compound & space group & case & functional & remark & result \\
\hline
reaction Sc(Me-amd)Cp2* → Sc(Me-amd)(Cp)* + (Cp)* on Al/Sc-terminated Al3Sc(111) precovered with 3.4 C2H5 per nm² & - & 2.03 nm² cell, Me-amd: N,N'-dimethylacetamidinate & r²SCAN+rVV10//rev-vdW-DF2 & the same calculation in rev-vdW-DF2 missed its lab check on clean surfaces' barriers; any barrier to entering the layer is left out & transition-state energy referenced to the vapour-phase reactant 0.30 eV \\
reaction CN* → C* + N* on Al-terminated D023-ZrAl3(110) & - & - & rev-vdW-DF2 & this method missed its lab check & energy barrier for the surface reaction from the adsorbed initial state 1.18 eV \\
NHNH adsorbed on Ir(100) & - & - & detailed balance with unit sticking on r²SCAN+rVV10//rev-vdW-DF2 & the same calculation in rev-vdW-DF2 missed its lab check on binding energies & desorption rate constant at 200 °C, log10(k/s⁻¹) -19.6; desorption rate constant at 300 °C, log10(k/s⁻¹) -13.0; desorption rate constant at 400 °C, log10(k/s⁻¹) -8.5 \\
H$_{2}$O$_{2}$-induced oxidation in water of the Cd–Se linkage in a Cd(OH)(H$_{2}$O)$_{2}$–SeH cluster representing CdSe & - & 3 additional explicit water molecules, 1 M etchant, stepwise oxidation & ωB97M-V/SMD//B3LYP-D4 & this method missed its lab check; the change with temperature is unreliable; probably too high, as this functional overestimates saddles with a long O-O bond; the metal has fewer neighbors than in many solids, so may react far more easily than its film; the metal may hold too few waters; ωB97M-V's barriers on metals are below measured ones & maximum Gibbs energy rise from the reactants or any minimum to a later transition state at 80 °C 121.2 kJ mol⁻¹; log10 of the pseudo-first-order Eyring rate constant per bond in s⁻¹ at 80 °C and 1 mol/L etchant -5.1 \\
a-InGaZnO$_{4}$ (6.9 OH/nm²) & - & surface O atom (bonded to Ga, and to Zr of the adsorbate; 0.1 Å above the adsorbate-free surface's top heavy atom) beside the adsorbed product of the step O-H* + O-Zr(NEtMe)3* → (O)2Zr(NEtMe)2* + HNEtMe (earlier: Zr(NEtMe)4 binds at O-H and loses NEtMe as HNEtMe), adsorbate coverage of 0.86 per nm² & r²SCAN on r²SCAN+rVV10 geometries & one small patch, and a learned potential made the glass; the surface is metastable, as it has a lower form; the product may have lower forms & Bader effective charge of oxygen in the ground state -1.26 e; Q$_{Bader}$ of O (final state, incl. core-hole charge) -0.75 e \\
Pt at the Cu(111)/TiN(111) coincidence interface with Ti-terminated TiN & - & one solute per 0.66 nm² of interface, lattice-matched at 4:3 surface cells with a 30° twist, mismatch strain of -2.4% and -2.4% taken up by TiN & PBEsol & the same calculation in r2SCAN missed its lab check; an idealized interface, with no sites tried inside the TiN; the conductor would break within itself first & Rice-Wang ΔW$_{sep}$ per solute, solute retained on the cleaved Cu surface (< 0 embrittling) 0.37 eV \\
pristine Cu(111) & - & C atom (bonded to 4 Cl) of intact adsorbed CCl4, adsorbate coverage of 1.14 per nm² & r²SCAN+rVV10 & at best metastable, as a reacted form is lower & shortest C–Cl bond length 1.76 angstrom; distance from C to its farthest bonded Cl neighbor 1.80 angstrom; height above the topmost non-hydrogen atom of the adsorbate-free surface 3.3 angstrom \\
amorphous 1:2:1 indium-gallium-zinc oxide & - & O atom (neighbours Ga at 2.00 Å (which has 6 O), Zn at 2.02 Å (4 O), In at 2.19 Å (6 O), In at 2.19 Å (5 O)), defect-free, melt-quenched sample 8, broadened by 1 eV, energy scale aligned to the experimental peak of ZnO & r²SCAN with a full core hole & such values missed their lab check; a learned potential made the glass & E$_{onset}$ (O K-edge, σ = 0.25 Mb) 532.13 eV; intensity-weighted mean energy of the O K-edge absorption (528–548 eV) 538.34 eV; O K-edge NEXAFS peak position (1st of 4) 534.4 eV; O K-edge absorption peak energy (2nd of 4 peaks) 538.2 eV; photon energy at the 3rd of 4 O K-edge absorption maxima 539.9 eV; location of the 4th of 4 maxima in the O K-edge absorption cross-section 546.2 eV \\
Ru(C2H5)Cp(CO)2 adsorbed on Ru(0001) precovered with 7.5 CO per nm² & - & 1.59 nm² cell & r²SCAN+rVV10//rev-vdW-DF2 & the same calculation in rev-vdW-DF2 missed its lab check on clean surfaces & adsorption energy (negative values indicate binding) -2.93 eV; weakening of adsorption relative to the clean surface (positive if weaker) 0.39 eV \\
Hf(HF)(NH)F2 on the Hf/N-terminated (100) surface of HfN & - & - & optB88-vdW//rev-vdW-DF2 & the same calculation in rev-vdW-DF2 missed its lab check; some starts fell apart, so it may be short-lived & formation energy w.r.t. Hf(s) + HF(g) + NH$_{3}$(g) + H$_{2}$(g) -6.65 eV \\
gaseous IrFCl3 & - & name: trichlorofluoroiridium & G0W0@ωB97X-D3(BJ)//ωB97X-D3(BJ) & not checked against measurements & E$_{B}$ of occupied level 19 (numbered from the HOMO, degenerate levels grouped) 15.0 eV; E$_{B}$ of occupied level 20 (numbered from the HOMO, degenerate levels grouped) 15.7 eV; E$_{B}$ of occupied level 21 (numbered from the HOMO, degenerate levels grouped) 15.8 eV; E$_{B}$ of occupied level 22 (numbered from the HOMO, degenerate levels grouped) 16.2 eV; E$_{B}$ of occupied level 23 (numbered from the HOMO, degenerate levels grouped) 16.3 eV; E$_{B}$ of occupied level 24 (numbered from the HOMO, degenerate levels grouped) 16.9 eV \\
amorphous SiO2 on amorphous InGaZnO4 & - & O atom (bonded to 1 H at 1.03 Å and 2 Si at 1.72 to 1.74 Å; bonded to the added H; 3.4 Å into the amorphous SiO2 from the interface) at interstitial H (charge +1; 4.1 Å into the amorphous SiO2 from the interface) in a stack & r²SCAN ΔSCF on HSE06 geometries & atoms' shifts narrowly missed their lab check; one small model of the interface & O 1s binding energy shift with respect to the same atom without the defect 3.15 eV \\
CH$_{4}$(ad) → CH$_{3}$(ad) + H(ad) on Al/Co-terminated CoAl(110) precovered with AlCl at 4.4 × 10¹⁴ cm⁻² & - & 0.91 nm² surface supercell & harmonic transition-state theory on rev-vdW-DF2 & this method missed its lab check on clean surfaces' barriers; the program warned about an electronic state & 200 °C forward rate constant, log10(k/s⁻¹) 5.4; 300 °C forward rate constant, log10(k/s⁻¹) 6.3; 400 °C forward rate constant, log10(k/s⁻¹) 6.9 \\
tetragonal (P42/nmc) Hf0.5Zr0.5O2 with Y on 12.5% of the cation sites and Mo on 6.25% of the cation sites & - & stress-free, one quasi-random Hf13Zr13Y4Mo2O64 cell & r2SCAN & the same calculation in r2SCAN+rVV10 missed its lab check; the tetragonal cell is distorted, and is tetragonal only on average & energy relative to the polar orthorhombic Pca2_1 phase -9.9 meV per formula unit \\
an extra Al atom in amorphous GeSe2 & - & charge +3, Fermi level at mid-gap, mean over cells' lowest sites & r2SCAN & not checked against measurements; a learned potential made the glass; the guest binds to a flaw of the glass in some cells & solution energy relative to bulk Al 0.50 eV; solution energy relative to an isolated Al atom -3.09 eV \\
bare monoclinic ZrO2(-111) & - & ligand transfer O* + SiF4 → O-SiF3* + F*, which hands F to a top Zr atom (originally bonded to 6 O), 1.33 nm² cell & r²SCAN+rVV10 & - & d(F–Zr) of the new bond in the product 1.95 angstrom; d(Si–O) of the new bond in the product 1.59 angstrom \\
non-crystalline Ga-Zn oxide of metal composition Ga:Zn = 1:1 & - & O atom (bonded to 1 Ga and 2 Zn at 1.82 to 1.91 Å) (the higher in coupling of 2 such), non-defective cell, melt-quench realization 7 & LAK on r²SCAN geometries & such values missed their lab check; a learned potential made the glass & ¹⁷O quadrupolar coupling constant C_Q 3.57 MHz \\
low quartz (SiO$_{2}$) & - & sulfur-oxygen pair (S$_{O}$–O$_{i}$), charge -1, spin 1/2, about C1 symmetry, nucleus: Si with 4 O at 1.59 to 1.64 Å, 2.89 Å from the atom with the most spin & PBEsol on HSE06 geometries & this charge is never the stable one & integrated spin magnetization in the atom's Voronoi volume -0.001 electrons \\
non-crystalline Ga-Zn oxide of metal composition Ga:Zn = 1:2 & - & O atom (bonded to 4 Zn; 3.41 Å from the defect) at an O vacancy (charge 0; the missing O was bonded to 1 Ga and 3 Zn; nearest metals Zn at 1.4 Å, Ga at 1.7 Å, Zn at 1.9 Å, Zn at 2.4 Å and Zn at 3.4 Å) & r2SCAN & not checked against measurements; a learned potential made the glass; with the core hole its sign may differ & initial-state contribution to the O 1s binding energy shift from the average over O atoms in the defect-free film 0.01 eV; defect-induced initial-state shift in the O 1s binding energy of the same atom 0.10 eV \\
P absorbed interstitially just beneath the TiSi(210) surface with Si/Ti termination & - & axes b < c < a, 1.0 P atoms/nm², most stable site 2.15 to 4.3 Å deep & rev-vdW-DF2 & metastable, as a structure with a displaced host atom lies over 1 eV lower & maximum displacement of the host atoms 0.39 angstrom; host-lattice strain energy 1.41 eV \\
rutile SnO2 & P42/mnm & Ga on Sn's site next to Nb on Sn's site, charge +1, spin 1/2, about Cs symmetry, nucleus: Sn with 6 O at 2.05 to 2.09 Å, 4.72 Å from the atom with the most spin, mean of 2 alike & HSE06 & - & integrated spin magnetization in the atom's Voronoi volume 0.000 electrons; N$_{d}$↑ − N$_{d}$↓ in the atom's PAW sphere 0.001 electrons \\
regular Si-Si bond with added OH near the interface of SiO2 on Si0.75Ge0.25(001) strained to Si & - & depth in Si$_{0.75}$Ge$_{0.25}$ = 1.6 Å, relative to interface 1 & TASK & one site in one model; a lower structure may be missing; its depth differs with its charge; the same calculation in HSE06 missed its lab check & +1/-1 trap level above the Si$_{0.75}$Ge$_{0.25}$ valence band edge 0.69 eV \\
reaction Cu(dmap)* + H* → Cu* + Hdmap* on Al/Cu-terminated η2-CuAl(001) (axes b < c < a) & - & Hdmap: 1-dimethylamino-2-propanol, dmap: 1-dimethylamino-2-propoxide & optB88-vdW//rev-vdW-DF2 & this method puts whole depositions too far uphill & Δ$_{r}$E for separately adsorbed species 1.20 eV \\
W-site Zn in amorphous W$_{50}$Si$_{20}$N$_{30}$ & - & mean of the per-site values & PBEsol on r²SCAN geometries & not checked against measurements; a learned potential made the glass; only 2 sites gave a value; sites were chosen for an easy hop of the host's atom & energy barrier for hopping into an adjacent W vacancy 0.22 eV \\